Computed values

cubic CsMgF₃ (cesium magnesium fluoride) (Pm3̄m, no. 221) / PET-MAD-S 1.6 (machine-learned potential) / formation energy -3.48 eV per atom